DFT results

1. amorphous In-Ga-Zn-O (In:Ga:Zn = 1:1:2), O atom (neighbours In at 2.03 Å (which has 4 O), Zn at 2.13 Å (4 O), Zn at 2.13 Å (4 O), In at 2.44 Å (6 O); 2.6 Å from the defect) at an O vacancy holding one H (charge +1; as H on metal; the missing O was bonded to 3 In and 1 Zn; nearest metals Zn at 1.9 Å, In at 2.2 Å, In at 2.3 Å, In at 2.7 Å and Zn at 3.6 Å): HSE06 ΔSCF on r2SCAN geometries (remark: not checked against measurements; a learned potential made the glass; includes a lasting rearrangement of the glass; without the cell's charged background, about 0.2 eV higher per unit of positive charge) O 1s BE shift vs. mean O BE of the defect-free film 0.30 eV
2. titanium-doped Hf$_{0.5}$Zr$_{0.5}$O$_2$ in the polar Pca2_1 phase, Ti on 3.12% of cation sites, relaxed lattice parameters and positions (zero stress), one Zr$_{16}$Hf$_{15}$TiO$_{64}$ SQS, no configurational averaging: DFT (r2SCAN) (remark: not checked against measurements) calculated E$_{gap}$ (counting any defect levels) 3.41 eV
3. dissociative electron attachment to gas-phase RhClBr$_2$ yielding RhBr$_2$⁻ + Cl: r2SCAN-D4//ωB97X-D3(BJ) (remark: not checked against measurements; a ground state's spin is unsure) 0 K thermochemical threshold energy -0.85 eV
4. monoclinic HfO$_2$, Tc-for-Hf substitution, μ$_{tot}$(q = -2) = 1 μB, μ$_{tot}$(q = -3) = 0 μB: hybrid DFT (HSE06) (remark: one charge is never the lowest (negative U); a lower electronic state was found; the host also self-traps holes; such energies were too low in their lab check) vertical emission energy for radiative capture of a hole by the defect in charge state -3 3.90 eV
5. Al-doped anatase TiO$_2$ with 2 Al substituting for Ti and 1 oxygen vacancy per 8 formula units, lowest arrangement found, (101) film at -2% biaxial strain, space group P1, the ideal anatase cell's axes: DFT (LDA) (remark: the same calculation in PBEsol on the r2SCAN+rVV10 structure missed its lab check; the anatase cell is partly reconstructed; functionals give different space groups; for one orientation of the dopants) ε$_∞$ along a 5.57, ε$_∞$ (E ∥ b) 5.70, ε^∞_cc 5.73
6. α-AlF3(01-12) at its fivefold site, reaction Al* + 3 F* + H(Me2amd)(g) → Al vacancy + AlF2(Me2amd)(g) + HF(g) (Me2amd = N,N'-dimethylacetamidinate) at a top Al atom (originally bonded to 5 F), 1.92 nm² cell: ωB97M-V//r2SCAN+rVV10 (remark: r2SCAN+rVV10 missed its lab check on which materials etch) overall reaction energy, normalised to the number of atoms removed 5.07 eV
7. amorphous In-Ga-Zn-O (In:Ga:Zn = 1:4:1), O atom (bonded to 1 In and 2 Ga; 3.90 Å from the defect) at an O vacancy (charge 0; the missing O was bonded to 1 In and 2 Ga; nearest metals Ga at 1.6 Å, Ga at 1.7 Å, In at 2.0 Å, Ga at 3.0 Å and Ga at 3.3 Å): DFT (r2SCAN) (remark: such values missed their lab check; a learned potential made the glass; the sign means little, as η is near 1) ¹⁷O QCC (C_Q) -2.23 MHz, quadrupole asymmetry parameter η 0.94
8. amorphous In-Ga-O with In:Ga = 1:1, In atom (neighbours O at 2.06, 2.11, 2.14, 2.17 and 2.30 Å; nearest metal Ga at 2.92 Å; 2.34 Å from the defect) at an O vacancy (charge +1; the missing O was bonded to 3 In and 1 Ga; nearest metals Ga at 2.1 Å, In at 2.1 Å, In at 2.3 Å, In at 2.5 Å and Ga at 3.3 Å): DFT (r2SCAN) (remark: a learned potential made the glass; this form is never the stable one in HSE06) s contribution to the local spin moment in the PAW sphere 0.012 electrons, p-projected spin density integrated over the atomic PAW sphere 0.008 electrons, atomic d spin population ρ$_d$ within the PAW radius 0.004 electrons
9. clean W(110) vs. amorphous SiO$_2$ with 4.1 OH/nm², initial uptake of HfCl4 after the inhibitor N,N-dimethylaniline (100 Pa; a full layer wherever it stays), under 10 Pa of precursor: transition-state theory on optB88-vdW//r2SCAN+rVV10 (no better than guessing on published processes) (remark: r2SCAN+rVV10 missed its lab check on sticking probabilities; first steps on ideal surfaces, not a film's selectivity; one patch of a glass that a learned potential made; the limits are for a further step that takes 1 s or no time; the slab has a lower form; this approach missed its lab check on selectivity; uptake on W(110) may be too low) lower limit of log10 of the uptake-rate ratio W(110)/SiO$_2$ at 150 °C -9.3, lower limit of log10 of the uptake-rate ratio W(110)/SiO$_2$ at 250 °C -10.9, lower limit of log10 of the uptake-rate ratio W(110)/SiO$_2$ at 350 °C -12.0, upper bound of log_10(r_W(110)/r_SiO$_2$), r = uptake rate, at 150 °C 0.0, upper bound of log_10(r_W(110)/r_SiO$_2$), r = uptake rate, at 250 °C 0.0, upper bound of log_10(r_W(110)/r_SiO$_2$), r = uptake rate, at 350 °C -0.1
10. a shorted capacitor of wurtzite Al0.67Sc0.33N (0001) between Ti-ended TiN(111) electrodes, 8 cation planes thick, ordered alloy with zigzag chains of the rarer cation, at -2% biaxial strain, rock-salt TiN strained to fit the film, abrupt single-domain model: r2SCAN+rVV10 (remark: not checked against measurements; the electrode is strained by up to 7.5%) P$_z$(mid-film structure) − P$_z$(layered hexagonal) at zero field 124.5 μC cm⁻², electric displacement D at the film center 127.8 μC cm⁻², relative change in out-of-plane lattice spacing from bulk to film center at the same in-plane lattice 0.5 %
11. amorphous In-Ga-Zn-O (In:Ga:Zn = 2:1:1), O atom (bonded to 2 In and 1 Zn; 3.33 Å from the defect) at an O vacancy holding one H (charge +1; as H on metal; the missing O was bonded to 1 In, 1 Ga and 2 Zn; nearest metals In at 1.9 Å, Zn at 2.0 Å, Zn at 2.1 Å, Ga at 2.2 Å and Ga at 3.6 Å): LAK on r2SCAN geometries (remark: such values missed their lab check; a learned potential made the glass) ¹⁷O QCC (C_Q) 4.22 MHz
12. interstitially incorporated Cu in amorphous Sc$_2$O$_3$, charge 0 e, most stable site in each amorphous cell, cell-averaged: r2SCAN+rVV10 on r2SCAN geometries (remark: not checked against measurements; a learned potential made the glass; charge or spin leaves the guest in some cells) E$_{sol}$ (ref. bulk Cu) 2.36 eV, solution energy relative to a free copper atom -1.77 eV
13. phosphorus on the Al sublattice at the Σ3 (111)[1-10] symmetric tilt grain boundary in RuAl with the CsCl structure, with 1.62 solute atoms per square nanometre: LAK + Landauer transport (remark: the same calculation in r2SCAN missed its lab check on pure metals' clean boundaries; may not be converged) solute-induced increase in specific grain boundary resistance -0.16 fΩ m², specific resistance 1.37 fΩ m², mean electron reflectivity 65.5 %, ballistic Landauer conductance per unit area 0.4776 ×10¹⁵ S/m²
14. gas-phase dissociative electron attachment e⁻ + InH(NEtMe) → InH⁻ + NEtMe: CCSD(T)//ωB97X-D3(BJ) (remark: not checked against measurements) 0 K thermochemical threshold energy 0.82 eV
15. W(110) with 25% of its top-layer atoms replaced by Ge: RPBE (remark: the added element's arrangement is assumed) work function 4.45 eV
16. amorphous Ga2O3, Ga atom (neighbours O at 1.81, 1.86, 1.88 and 1.96 Å; nearest metal Ga at 3.17 Å; 2.65 Å from the defect) at interstitial H (charge +1; as a hydroxyl; nearest metals Ga at 2.3 Å, Ga at 2.6 Å, Ga at 2.7 Å, Ga at 2.8 Å and Ga at 2.9 Å): LAK on r2SCAN geometries (remark: such values missed their lab check; a learned potential made the glass; includes a lasting rearrangement of the glass) ⁷¹Ga quadrupolar coupling constant C_Q 24.3 MHz, quadrupole asymmetry parameter η 0.83
17. atomic C adlayer on Si-terminated tetragonal MoSi$_2$(112), in-plane cell area 1.24 nm²: optB88-vdW//rev-vdW-DF2 (remark: not checked against measurements) adsorbate formation energy averaged over the layer, 0.8 nm⁻², with chemical potentials set by CH$_4$(g) and H$_2$(g) 2.21 eV
18. fluorinated α-Al$_2$O$_3$(0001) (15.3 bridging F nm⁻²) after exchange of 1.5 O nm⁻² for 2 F apiece, surface area of 1.37 nm² per cell: r2SCAN+rVV10 (remark: a rebuilt layer, which a real surface needn't reach) mean q$_{Bader}$ of added F (bound to 3 Al, at least one of them > 0.6 Å above the F) -0.92 e, mean F–Al bond distance for added F coordinated to 3 Al and lying more than 0.6 Å below at least one of them 1.944 Å
19. gas-phase reaction SiCl(CH3)3 + Si(OH)(OSiH3)3 → Si(CH3)3(OSi(OSiH3)3) + HCl, second reactant: a molecular model of a lone silanol; surface modeled: silica: transition-state theory with Eckart tunneling on ωB97M-V//ωB97X-D3(BJ) (remark: not checked against measurements) log10 of the high-pressure-limit rate constant (cm³ molecule⁻¹ s⁻¹) at 100 °C -30.7, log10 of the high-pressure-limit rate constant (cm³ molecule⁻¹ s⁻¹) at 200 °C -27.7, log10 of the high-pressure-limit rate constant (cm³ molecule⁻¹ s⁻¹) at 300 °C -25.8, log10 of the high-pressure-limit rate constant (cm³ molecule⁻¹ s⁻¹) at 400 °C -24.4
20. adsorbate-free Ru(0001), reaction SiH2Cl* → SiH2* + Cl* (further dissociation; following SiH2Cl2 → SiH2Cl* + Cl*; the grafted Si is bonded to three Ru of the surface), A = 1.01 nm² per surface cell: RPBE//r2SCAN+rVV10 (remark: not checked against measurements; a ligand had already left the adsorbed group, unlike in the equation; the starting fragment isn't quite the equation's) reaction energy 0.13 eV, reaction energy for forming the product at the most favorable site found -0.04 eV
21. dehydrated surface of amorphous SiO$_2$ bearing strained, exposed Si centers and 1.4 free OH groups per square nanometer, reaction O-H* + AsH3 → O-AsH2* + H2, A = 1.45 nm² per cell: HSE06-D3(BJ)//r2SCAN+rVV10 (remark: r2SCAN+rVV10 missed its lab check on barriers; one patch of a glass that a learned potential made; the slab has a lower form) E$_a$ from the adsorbed state 2.66 eV, saddle-point energy relative to the isolated reactants 2.16 eV
22. AlN(0001) surface terminated by NH$_2$ on three quarters of the top Al and by NH$_3$ on the remaining quarter, reaction Mo(CO)6 → Mo(CO)5* + CO, 1.00 nm² supercell, gas pressure 10 Pa: transition-state theory on r2SCAN+rVV10 (remark: not checked against measurements; the polar slab has an unscreened field) −k$_B$ d ln k$_{des}$/d(1/T) of the gaseous product at 250 °C 0.10 eV, log₁₀ of the Arrhenius prefactor for desorption of the gaseous reaction product, in s⁻¹, at 250 °C 13.7, decadic logarithm of the rate constant for release of the gaseous product from the surface in s⁻¹ at 250 °C 12.7
23. the gas-phase reaction Li(OEt) → Li + OEt: ωB97M-V//PBE0-D3(BJ) (remark: not checked against measurements) bond-breaking enthalpy at 298 K 373.4 kJ mol⁻¹, Δ$_r$G (298 K, 1 bar) 336 kJ mol⁻¹, Δ$_r$G (500 K, 1 bar) 310 kJ mol⁻¹, Δ$_r$G (700 K, 1 bar) 284 kJ mol⁻¹
24. pseudomorphic tantalum on palladium (110): RPBE (remark: the same calculation in r2SCAN+rVV10 missed its lab check on wetting; the program warned about an electronic state; the slab's magnetism may be an artefact) formation energy per atom of monolayer 1 relative to the unstrained bulk metal (negative = wetting) 0.16 eV, film growth energy per atom for monolayer 2, referenced to the relaxed bulk metal 0.18 eV, film growth energy per atom for monolayer 3, referenced to the relaxed bulk metal 0.00 eV, change in surface energy on adding the first monolayer, relative to the bulk metal 0.22 J m⁻², average energy per atom to desorb the whole first monolayer as free atoms 7.32 eV, energy per atom for the first ML to go subsurface, under the outermost substrate layer -1.33 eV
25. t-phase HfO$_2$ (space group P42/nmc) with 12.5 cation% Ce, lattice-matched to the polar phase's (111) plane under +2% biaxial strain, own minimum-energy orientation, cation disorder from a single Hf$_{28}$Ce$_4$O$_{64}$ SQS: r2SCAN+rVV10 (remark: the tetragonal cell is distorted, and is tetragonal only on average) V/N$_{cation}$ 34.57 Å^3, average in-plane normal stress, (σ$_1$ + σ$_2$)/2, tension positive 3.5 GPa
26. bixbyite In2O3 (space group Ia-3), Al on In's site next to N on O's site, charge +1, on the In site with 6 O at 2.13 to 2.23 Å, atom: N with 1 O at 1.60 Å, 1 Al at 1.93 Å and 2 In at 2.30 Å, part of the defect: HSE06 ΔSCF on r2SCAN geometries (remark: such values missed their lab check) N 1s binding energy minus that of nitrogen substituting for oxygen in charge state -1 2.83 eV
27. gaseous AlMeI2, name: diiodo(methyl)aluminium: r2SCAN-D4//ωB97X-D3(BJ) (remark: not checked against measurements) adiabatic EA 1.33 eV, anion vertical detachment energy 2.24 eV
28. gaseous N,N'-di-tert-butylacetamidine (HtBu-amd), N atom (bonded to H and 2 C), isolated-molecule calculation: PBEsol ΔSCF on r2SCAN+rVV10 geometries binding energy E$_b$ of the nitrogen 1s level with respect to the vacuum level on a scale anchored to one measured peak 404.62 eV, nitrogen 1s core-electron binding energy shift (ΔCEBE) from N bonded to 3 H in gaseous NH$_3$ -0.90 eV
29. gas-phase reaction Ru(C2H5)Cp(CO)2 + cyclo[NHSiH2NHSiH2] → Ru(cyclo[NSiH2NHSiH2])Cp(CO)2 + C2H6, second reactant: a molecular model of a silazane ring of two Si; surface modeled: silicon nitride: PBE0-D3(BJ)//ωB97X-D3(BJ) (remark: not checked against measurements; a structure keeps a stray imaginary mode) singlet TS enthalpy relative to isolated reactants (T = 298 K) 202.2 kJ mol⁻¹
30. Si–Si oxidation by HO$_2$⁻(aq) in silicon modeled as the Si(OH)$_3$-SiH$_3$ cluster, 1 further explicit water, etchant at 1 mol/L, multistep oxidation: ωB97M-V/SMD//B3LYP-D4 (remark: this method missed its lab check; with so few waters the separated reactants lie too high, so the etchant seems too reactive) electronic energy ΔE of the prereaction complex referenced to the free reactants -77.8 kJ mol⁻¹, electronic energy of the first transition state (Si-O bond formation) relative to the separated reactants -54.5 kJ mol⁻¹, ΔE$_{elec}$ of the intermediate (adduct) vs. separated reactants -77.5 kJ mol⁻¹, electronic energy of the second transition state relative to the separated reactants (Si-O forms, Si-Si breaks, O-O breaks and H transfer) -47.1 kJ/mol, ΔE$_{el}$(separated reactants → product complex) -623.2 kJ mol⁻¹
31. aqueous Si–C hydrolysis by H2O in SiC or SiCO modeled as a SiF$_3$-CH(SiH$_3$)$_2$ cluster, 3 further explicit waters, in pure water, a second alternative to the lowest path found, associative path: PBE0-D3(BJ)/SMD//B3LYP-D4 (remark: this method missed its lab check) maximum Gibbs energy rise from the reactants or any minimum to a later transition state at 25 °C 157.1 kJ mol⁻¹
32. breakdown of CH$_3$C(C)CH already adsorbed on Al/Sc-terminated Al$_3$Sc(111) into CH$_3$CCH* and adsorbed C: r2SCAN+rVV10//rev-vdW-DF2 (remark: not checked against measurements; an adsorbed atom has sunk below the surface) reaction energy with each species adsorbed separately -0.04 eV